At the HSE level, Rb2TiSi3O9 [P63/m] shows a calculated E_g (direct) of 5.10 eV and a calculated E_g (with SOC) of 5.10 eV.